Calculated properties

Compound & Case & Functional & Remark & Result \\
\hline
bare W(110) & isopropoxodimethylaluminium adsorbed on a full inhibitor layer of aniline (bound by aniline → C6H6N* + ½ H2; 2.7 per nm²), 1.48 nm² cell & transition-state theory on optB88-vdW//r2SCAN+rVV10 & not checked against measurements; with estimated vibrations & activation energy of non-dissociative desorption at 250 °C (Arrhenius) 1.31 eV; base-10 logarithm of the rate constant for desorption of the intact molecule in s⁻¹ at 150 °C 4.3; base-10 logarithm of the rate constant for desorption of the intact molecule in s⁻¹ at 250 °C 7.3; base-10 logarithm of the rate constant for desorption of the intact molecule in s⁻¹ at 350 °C 9.3 \\
clean Mo(110) surface & reaction C8H20NSi* + H2 → SiMe2(nBu)(NMe2) + H* at a full inhibitor layer of butyl(dimethylamino)dimethylsilane (bound by SiMe2(nBu)(NMe2) → SiC8H20N* + ½ H2; 2.0 per nm²), 1.54 nm² surface unit cell, gas-phase pressure of 10 Pa & transition-state theory on rev-vdW-DF2//r2SCAN+rVV10 & r2SCAN+rVV10 missed its lab check on layers' densities and losses; a barrierless path may exist; a higher saddle may lie on the way; the loss may only thin the layer & log10(net TOF / s⁻¹) at 150 °C, without competing reactions -2.9; log10(net TOF / s⁻¹) at 250 °C, without competing reactions 0.3; log10(net TOF / s⁻¹) at 350 °C, without competing reactions 2.2; log10(net TOF / s⁻¹) at 450 °C, without competing reactions 2.6 \\
amorphous HfO$_{2}$ film surface with an areal OH density of 6.7/nm² & reaction [C6H5O3P]H* + HfCl4 → [C6H5O3P]HfCl3* + HCl at a full inhibitor layer of phenylphosphonic acid (bound by PhPO3H2 + OH* → PC6H5O3* + H* + H2O; 3.3 per nm²), less one molecule per cell,, 1.19 nm² surface unit cell, gas-phase pressure of 10 Pa & transition-state theory on HSE06-D3(BJ)//r2SCAN+rVV10 & not checked against measurements; one patch of a glass that a learned potential made; with estimated vibrations & log10(net TOF / s⁻¹) at 150 °C, without competing reactions 4.1; log10(net TOF / s⁻¹) at 250 °C, without competing reactions 4.1; log10(net TOF / s⁻¹) at 350 °C, without competing reactions 4.1 \\
clean Cu(110) surface & reaction Ru(tmm)(CO)3 → Ru(CO)3* + tmm* (Ru(tmm)(CO)3 = tricarbonyl(trimethylenemethane)ruthenium) at a full inhibitor layer of (dimethylamino)trimethylsilane (bound by SiMe3(NMe2) → SiC5H14N* + ½ H2; 1.9 per nm²), less one molecule per cell,, supercell area of 1.08 nm² & rev-vdW-DF2//r2SCAN+rVV10 & not checked against measurements; from a constrained structure, not a true saddle & ΔE‡ relative to the separated reactants -0.62 eV; E$_{a}$ from the adsorbed state 0.81 eV; transition-state destabilization by the inhibitor (positive if raised), inhibited minus uninhibited surface at their respective best sites 1.12 eV \\
clean Ru(0001) surface & TiBr4 adsorbed on a full inhibitor layer of (dimethylamino)trimethylsilane (bound by SiMe3(NMe2) → SiC5H14N* + ½ H2; 1.9 per nm²), 1.57 nm² surface unit cell, gas-phase pressure of 10 Pa & transition-state theory on optB88-vdW//r2SCAN+rVV10 & not checked against measurements; it binds more strongly between the inhibitors; the adsorbed precursor is ionized, so this holds only at about one per cell; with estimated vibrations & log10 of the equilibrium fractional coverage by the intact molecule at 400 °C, ignoring reactions -7.2 \\
amorphous SiO2 with 4.1 OH per nm² & reaction O-H* + Ru(EtCp)2 → O-Ru(EtCp)* + EtCpH (Ru(EtCp)2 = bis(ethylcyclopentadienyl)ruthenium) at a full inhibitor layer of (dimethylamino)dimethyl(octyl)silane (bound by SiMe2(nOct)(NMe2) + H* → SiC10H23* + C2H7N; 2.8 per nm²), less one molecule per cell,, 1.45 nm² cell, gas at 10 Pa & transition-state theory on ωB97M-V//r2SCAN+rVV10 & not checked against measurements; one patch of a glass that a learned potential made; the reference layer relaxed to a lower form; the separated products may be too high; the slab has a lower form; with estimated vibrations & Arrhenius activation energy for product desorption into the gas phase at 250 °C 0.95 eV; log10(k$_{des}$/s⁻¹) of the gaseous product at 250 °C 11.4 \\
TiN(100) (clean surface) & Mo(CO)6 adsorbed on a full inhibitor layer of CF3COOH (bound by CF3COOH → C2O2F3* + ½ H2; 5.6 per nm²), less one molecule per cell,, 1.78 nm² surface unit cell, gas-phase pressure of 10 Pa & transition-state theory on r2SCAN+rVV10 & not checked against measurements; with estimated vibrations & log10 of the equilibrium fractional coverage by the intact molecule at 250 °C, ignoring reactions -6.1 \\
OH/H-terminated Si$_{0.5}$Ge$_{0.5}$(100) (Si-OH and Ge-H on every dimer, alternating from side to side along the row) & reaction O-[C3H9Si]* + Hf(NMe2)4 → O-Hf(NMe2)3* + [C3H9Si]NMe2 (Hf(NMe2)4 = tetrakis(dimethylamido)hafnium) at a full inhibitor layer of (dimethylamino)trimethylsilane (bound by SiMe3(NMe2) + H* → SiC3H9* + C2H7N; 3.3 per nm²), less one molecule per cell,, 1.22 nm² surface unit cell, gas-phase pressure of 10 Pa & transition-state theory on optB88-vdW//r2SCAN+rVV10 & not checked against measurements; from a constrained structure, not a true saddle; one random arrangement of the alloy; with estimated vibrations & log10(net TOF / s⁻¹) at 150 °C, without competing reactions -24.4; log10(net TOF / s⁻¹) at 250 °C, without competing reactions -21.0; log10(net TOF / s⁻¹) at 350 °C, without competing reactions -18.6 \\
amorphous Si3N4 with 4.3 F and 4.3 NH per nm² & reaction RuCp2 → Ru(C5H5)* + C5H5* (opening one of the surface's Si-N bonds; RuCp2 = bis(cyclopentadienyl)ruthenium), 1.16 nm² cell & r2SCAN+rVV10 & this method missed its lab check on barriers; a higher saddle may lie on the way; crowded by its periodic images; its edge-sharing tetrahedra may be unusually reactive; one patch of a glass that a learned potential made; the saddle covers only part of the step; the slab has a lower form & E$_{a}$ from the adsorbed state 2.97 eV; ΔE‡ relative to the separated reactants 2.29 eV \\
MoO$_{3}$ (amorphous, OH: 4.1 nm⁻², Mo native oxide model) vs SiO$_{2}$ (amorphous, OH: 4.1 nm⁻²) & initial uptake of bis(ethylbenzene)molybdenum with no inhibitor, precursor supplied at 10 Pa & transition-state theory on rev-vdW-DF2//r2SCAN+rVV10 (no better than guessing on published processes) & this method missed its lab check on sticking probabilities; first steps on ideal surfaces, not a film's selectivity; one patch of a glass that a learned potential made; the limits are for a further step that takes 1 s or no time; the slab has a lower form; this approach missed its lab check on selectivity; uptake on SiO2 is rough; uptake on oxidised Mo may be too high & lower-bound estimate of the decadic logarithm of the uptake-rate ratio of oxidised Mo to SiO$_{2}$ at 150 °C 6.5; lower-bound estimate of the decadic logarithm of the uptake-rate ratio of oxidised Mo to SiO$_{2}$ at 250 °C 6.4; lower-bound estimate of the decadic logarithm of the uptake-rate ratio of oxidised Mo to SiO$_{2}$ at 350 °C 6.3; upper limit of the base-10 logarithm of the uptake rate on oxidised molybdenum relative to SiO$_{2}$ at 150 °C 8.9; upper limit of the base-10 logarithm of the uptake rate on oxidised molybdenum relative to SiO$_{2}$ at 250 °C 10.9; upper limit of the base-10 logarithm of the uptake rate on oxidised molybdenum relative to SiO$_{2}$ at 350 °C 12.3 \\
Si(100)-(2×1), with one H on each dimer atom, carrying the product of MoOF4 → MoOF4* (with new covalent bonds, with further changes of bonds) & reaction MoF4(μ-O)* + H2 → MoHF3(μ-O)* + HF, supercell area of 1.18 nm² & HSE06-D3(BJ)//r2SCAN+rVV10 & not checked against measurements; other bonds change too; the precursor's own reaction is doubtful & reaction energy from the separated reactants to the adsorbed products 0.21 eV; overall energy change of reaction from isolated reactants to isolated products 0.44 eV; desorption energy of the gaseous by-product 0.23 eV \\